Simulation summary

MACE-MPA-0 (machine-learned potential) run on TaVPt6 (P4/mmm, tetragonal), neutral vanadium antisite on the tantalum site, 32-site supercell, all Δμ = 0 relative to the elemental phases finished: energy of formation = 0.72 eV
r2SCAN+D4 run on GaAl5P4As2 (P3m1), neutral Ga-on-P antisite (site 1 of 4), 36-atom cell, from the pure elements (remark: doubtful: it includes the strain energy of another functional's geometry) finished: energy of formation = 3.83 eV
SevenNet-l3i5 (machine-learned potential) run on K2CuP (Cmcm, orthorhombic), neutral copper-site vacancy, 32-site supercell, all Δμ = 0 relative to the elemental phases finished: energy of formation = 0.95 eV
r2SCAN+rVV10 run on CrNi14Ga (P4/mmm, tetragonal), neutral nickel-site vacancy (site 1 of 5), 32-site supercell, all Δμ = 0 relative to the elemental phases finished: energy of formation = 1.57 eV
HSE06 run on Ga6AlSb7 (Cm, monoclinic), neutral antimony antisite on the gallium site (site 4 of 6), 42-site supercell, all Δμ = 0 relative to the elemental phases (remark: doubtful: it includes the strain energy of another functional's geometry) finished: energy of formation = 2.42 eV
r2SCAN+SOC run on HfTi2VSi8 (P1, triclinic), neutral vanadium antisite on the silicon site (next to 2 Hf, 2 Si, 2 Ti and 2 V), 36-site supercell, all Δμ = 0 relative to the elemental phases (remark: doubtful: it includes the strain energy of another functional's geometry) finished: energy of formation = 0.63 eV
mBEEF run on Hg6SSe5 (Cm), neutral Hg vacancy (site 2 of 6), 24-atom cell, from the pure elements (remark: doubtful: it includes the strain energy of another functional's geometry) finished: energy of formation = 1.84 eV
vdW-DF-cx run on Sr2Au4InGa3 (P-4m2), neutral Ga vacancy (4-fold site), 30-atom cell, from the pure elements (remark: doubtful: it includes the strain energy of another functional's geometry) finished: energy of formation = 1.34 eV